Crystal, Space group, Case, observed, Theory, Result
monoclinic Rb2KTlI4, P2/m, -, -, DFT (LDA), lowest optical phonon at the zone centre (negative if imaginary) 20.90 cm⁻¹
hexagonal MoAlB4, P6/mmm, -, -, hybrid DFT (HSE06), lowest optical phonon at the zone centre (negative if imaginary) 143.2 cm⁻¹
CdZn3S3Te, Cm, -, -, revPBE0, lowest optical phonon at the zone centre (negative if imaginary) 37.51 cm⁻¹
LiNbO3-type MgTiO3, R3c, -, "MgTiO3 (R-3): thermal conductivity = 7.53 W/(m K) (commercial dielectric ceramic grade), thermal conductivity = 6.7 W/(m K) (ceramic, 298 K, 1.7% porosity)", PET-OMat-S (machine-learned potential), lowest optical phonon at the zone centre (negative if imaginary) 225.7 cm⁻¹; mean lattice thermal conductivity at 300 K 9.293 W/(m K); lattice thermal conductivity across the c axis at 300 K 9.360 W/(m K); lattice thermal conductivity along the c axis at 300 K 9.159 W/(m K); mean lattice thermal conductivity at 300 K with a single isotope of each element 9.379 W/(m K)
orthorhombic WV3N4, Cmm2, -, -, DFT (PBEsol), lowest optical phonon at the zone centre (negative if imaginary) 237.4 cm⁻¹; electron-phonon coupling constant λ 0.131; electrons' mean free path at 300 K 17.72 nm
Pt8Ag, I4/mmm, -, -, PET-OMat-S (machine-learned potential), lowest optical phonon at the zone centre (negative if imaginary) 87.86 cm⁻¹
monoclinic CuPb2As3, Cc, +3% (010) biaxial strain, -, PET-MAD-S 1.6 (machine-learned potential), lowest optical phonon at the zone centre (negative if imaginary) 39.00 cm⁻¹
SiGe7, P-4m2, at 8 GPa, -, GFN1-xTB (tight binding), lowest optical phonon at the zone centre (negative if imaginary) -35.94 cm⁻¹